PBEsol predicts that Ag8SO3 [F-43m] has an enthalpy of formation of 0.00 eV per atom.
PBE+D3(BJ) predicts that a sheet of TaNbS2Se2 [Cm] (1 layer) has an enthalpy of formation of -0.88 eV per atom.
PET-OMat-S+D3(BJ) (machine-learned potential) gives a sheet of WMoS3Te [Pm] (1L) an enthalpy of formation of -0.66 eV per atom.
PBE+D3 gives InGa2Al2P5 [Imm2] (remark: doubtful: it includes the strain energy of another functional's geometry) an enthalpy of formation of -0.46 eV per atom.